MoC in P$\bar{6}$m2, magnesium diffusion by exchange with a vacancy, on Mo's site, paired with a vacancy of Mo
functional: optB86b-vdW on r²SCAN geometries
remark: not checked against measurements; activation energies built on it missed their lab check
in-plane migration barrier, (001) plane: 2.91 eV
upper-bound activation energy for migration in three dimensions: 3.34 eV
highest transition-state energy among the impurity hops, referenced to the ground-state impurity–vacancy complex: 1.12 eV